tetragonal Ge<sub>2</sub>LaNi<sub>2</sub>(100) surface (I4/mmm), 6.2 Å film; DFT-r2SCAN; electron work function: 3.8 eV
tetragonal As<sub>2</sub>Fe<sub>2</sub>Rb(101) surface (I4/mmm), 7.2 Å film; DFT-PBEsol; electron work function: 3.8 eV
CsCl-type TiZn(110) surface, 11.0 Å film; DFT-PBEsol; electron work function: 4.4 eV
cubic Co<sub>3</sub>Mo(111) surface (Pm-3m), 6.1 Å film; DFT-PBE; electron work function: 5.0 eV
Ge<sub>4</sub>SeTe<sub>3</sub>, tellurium-site antimony (site 2 of 2) in a sheet, 16.7% Sb; DFT-PBEsol (remark: doubtful); electron work function: 4.3 eV
hexagonal InS<sub>2</sub>Ta(11-20) surface (P-6m2), 8.3 Å film; DFT-PBEsol; electron work function: 4.2 eV
trigonal CCrNZr(11-20) surface (P3m1), 9.1 Å film; DFT (LDA) (remark: doubtful); electron work function: 3.3 eV
orthorhombic Al<sub>3</sub>Ni<sub>2</sub>Ru(100) surface (Cmmm), 8.1 Å film; DFT-PBEsol; electron work function: 4.9 eV